Calculated properties

When the (010) facet of Ba7OSb4 (space group C2/m) (8.5 Å film) is calculated with HISS+SOC, the calculated band gap is 1.00 eV.

When AlGa3S4Se4Zn2 (space group P222) is calculated with HSE06, the calculated band gap is 2.64 eV.

When the (10-10) facet of Fe5Sn (space group P-3m1) (10.6 Å film) is calculated with PBEsol+DMFT, the calculated band gap is 0.00 eV.

We ran PBEsol on NO2Ti6 (space group P42/mnm) and found that its calculated band gap is 0.00 eV.

When the (11-20) surface of BaRh2Zn (space group R3m) (4.4 Å film) is calculated with HSE06 (remark: doubtful), the calculated band gap is 0.26 eV.

We ran HISS+SOC on the (110) surface of Nb5V (space group C2/m) (12.2 Å film) and found that its calculated band gap is 0.00 eV.

When HgSeTe4Zn4 (space group P1) is calculated with HSE06, the calculated band gap is 1.62 eV.

We ran HSE06 on the (001) facet of χ-C2Fe5 (4.9 Å film) and found that its calculated band gap is 0.00 eV.

When the (100) facet of BaGaIr2Sn (space group P4/nmm) (4.4 Å film) is calculated with PBEsol, the calculated band gap is 0.00 eV.

When the (100) facet of SiTiZr (space group P4/nmm) (7.5 Å film) is calculated with PBEsol, the calculated band gap is 0.00 eV.

When Zr2CoGe (space group P21/m) is calculated with HSE06, the calculated band gap is 0.00 eV.

We ran HSE12s+SOC on the (0001) facet of Al4Pt2Ru (space group R-3m) (13.7 Å film) and found that its calculated band gap is 0.00 eV.